Simulation summary

transition-state theory on r2SCAN+rVV10 predicts that a single Ru adatom on the Cu(111) surface alloy with 25 at.% Zr in the outermost layer (remark: not checked against measurements; the adatom is metastable, as it's lower once it enters or rearranges the surface; the added element's arrangement is assumed) has a rate per path of hopping in the easiest direction (25 °C) of 2.6e+06 s⁻¹, a rate per path of hopping in the easiest direction (100 °C) of 4e+07 s⁻¹, a rate per path of hopping in the easiest direction (250 °C) of 9e+08 s⁻¹ and a rate per path of hopping in the easiest direction (400 °C) of 5e+09 s⁻¹.
transition-state theory on PBEsol predicts that a single Cu adatom on the Ru(0001) surface alloy with 25 at.% Bi in the outermost layer (remark: not checked against measurements; the clean slab's structure differs between functionals; the added element's arrangement is assumed) has a rate per path of hopping in the easiest direction (25 °C) of 27 s⁻¹, a rate per path of hopping in the easiest direction (100 °C) of 4900 s⁻¹, a rate per path of hopping in the easiest direction (250 °C) of 1.8e+06 s⁻¹ and a rate per path of hopping in the easiest direction (400 °C) of 4.7e+07 s⁻¹.